Q: What does r2SCAN+rVV10 give for the reaction N-H* + SiPh(OMe)3 → N-SiPh(OMe)2* + MeOH (SiPh(OMe)3 = trimethoxy(phenyl)silane) on non-crystalline Si₃N₄ with 4.3 surface NH₂ and 4.3 surface NH per square nanometer (surface cell area 1.16 nm²) (remark: its edge-sharing tetrahedra may be unusually reactive; one patch of a glass that a learned potential made; the slab has a lower form)?
A: The length of the new Si-N bond in the product is 1.69 Å.